DFT results

Task: estimate the r2SCAN result for H4NiO2F2 in C2/m.
Answer: magnetic moment per atom 0.22 μB/atom

Q: What does PET-OMat-S (machine-learned potential) give for Pb3Ge5Se2Te6 in Cm (under uniaxial strain of -1% in the [100] direction)?
A: The average volume per atom is 30.0 A^3/atom.

Q: What does HSE06+D3(BJ) give for Ti4ZrS10 in P-3m1?
A: The theoretical energy band gap is 0.82 eV.

Experiment gives Zn3N2 (cubic, Ia-3) a density of 6.22 g/cm³ (298 K).
Q: What does r2SCAN give for zinc nitride in R-3c?
A: The a-axis length is 5.279 Å, the c-axis length is 14.05 Å, the calculated density is 6.584 g/cc and the mean nearest-neighbour (NN) spacing is 2.015 Å.

Task: estimate the r2SCAN result for Cs2Pb2STe2 in C2/m.
Answer: average volume per atom 44.6 A^3/atom

Task: estimate the PBEsol result for a 2D sheet of hafnium tin selenide HfSn2Se6 (remark: doubtful: the gap is so narrow that the bands may be inverted).
Answer: electron effective mass 0.40 m_e

Task: estimate the PET-MAD-S 1.6 (machine-learned potential) result for TaW4MoN6 in P-6m2.
Answer: isotropic shear modulus μ (Hill approximation) 121.2 GPa, polycrystalline Young's modulus (Hill) 322.0 GPa, C11 497.5 GPa, C12 188.6 GPa, C13 216.8 GPa and C33 580.8 GPa

Task: estimate the HSEsol result for the rubidium vanadium bromide RbVBr6 in F-43m (in the unit cell of CsVBr6).
Answer: energy at which optical absorption first reaches 10 per micrometre 1.837 eV, R(589 nm) 41.23 %, refractive index n (λ = 589 nm) 2.883, optical extinction coefficient at a wavelength of 589 nm 2.132, refractive index n (λ = 193 nm) 0.637 and optical extinction coefficient at a wavelength of 193 nm 0.863

Task: estimate the PBEsol result for the sodium gold zirconium telluride NaAu3ZrTe4 in P-42m.
Answer: isotropic shear modulus μ (Hill approximation) 8.47 GPa, polycrystalline Young's modulus (Hill) 24.03 GPa, C11 72.59 GPa, C12 40.35 GPa and C13 37.57 GPa

Q: What does r²SCAN+D3(BJ) give for the calcium gold arsenide CaAuAs in I4_1md (remark: doubtful: it includes the strain energy of another functional's geometry)?
A: The structural energy difference relative to the P-6m2 form is 43.23 meV/atom.

Task: estimate the PBEsol+U result for ZnAlPSe in R3m.
Answer: harmonic mean of the directional hole effective masses 0.309 m_e

Task: estimate the LDA result for TiSnS2Se2 in C2/m.
Answer: electronic DOS in a window of about ±0.2 eV centered on the Fermi energy 0.241 states/eV per atom

In experiments on unstrained TaP (I41md), the density is 11.1 g/cm³ (given as specific gravity).
Task: estimate the r2SCAN result for tantalum phosphide in Cmcm (biaxially strained by -1% in the (001) plane).
Answer: a-axis length 3.159 Å, unit-cell parameter b 8.828 Å, c-axis length 4.354 Å, calculated density 11.59 g/cc, mean nearest-neighbour (NN) spacing 2.487 Å and shortest P–neighbor distance in the first coordination shell 2.487 Å

Task: estimate the rVV10 result for Pb2Sn2Se3Te in Amm2.
Answer: theoretical energy band gap 0.27 eV

Task: estimate the LAK result for the zirconium indium nitride Zr6In2N in P4/mmm.
Answer: theoretical energy band gap 0.00 eV

Task: estimate the OFR2 result for TaAg3 in P4/nmm.
Answer: electronic DOS in a window of about ±0.2 eV centered on the Fermi energy 0.440 states/eV per atom

Task: estimate the PET-OMat-S (machine-learned potential) result for Zr3Nb3Ir2 in Pmm2.
Answer: heat of formation -0.43 eV/atom

Task: estimate the PBEsol+DMFT result for CaMnO2 in P4/mmm (remark: not the ground state).
Answer: highest long-lived on-site d-electron moment in the paramagnetic (PM) phase 4.457 μB and highest instantaneous on-site magnetic moment of the d electrons 4.523 μB

Task: estimate the PBEsol+D3 result for C5H5BrClN in Pca2_1 (at a pressure of 0.5 GPa) (remark: doubtful).
Answer: harmonic mean of the directional hole effective masses 4.378 m_e

Task: estimate the TPSS result for NiAg4Al5 intermetallic in P3m1 (remark: doubtful: it includes the strain energy of another functional's geometry).
Answer: heat of formation -0.10 eV/atom

Q: What does PET-OMat-S (machine-learned potential) give for NbWAl10 intermetallic in P312?
A: The C44 is 106.4 GPa, the VRH Poisson's ratio is 0.176, the polycrystalline longitudinal elastic wave velocity v_l is 6.959 km s⁻¹, the shear sound speed (polycrystalline) is 4.365 km s⁻¹ and the Debye temperature from elastic constants is 569.9 K.

Task: estimate the HSE06 result for Pb2CdSnSe2S2 in Pm (biaxially strained by +0.8% in the (100) plane).
Answer: theoretical direct gap E_g,dir 0.270 eV

Task: estimate the PBEsol result for the iridium ruthenium oxide IrRuO3 in Pm-3m (remark: doubtful).
Answer: average volume per atom 11.1 A^3/atom

Task: estimate the PBEsol result for Al8SiCN4S2 in Amm2 (-1.5% uniaxial strain along [100]).
Answer: electronic DOS in a window of about ±0.4 eV centered on the Fermi energy 0.145 states/eV per atom, strain-induced change in total energy 1.883 meV/atom and σ_uniaxial (tensile > 0) -2.341 GPa